Computed values

NaSi2N3 (P31) was studied in r2SCAN meta-GGA, where its formation energy equals -1.0 eV/atom.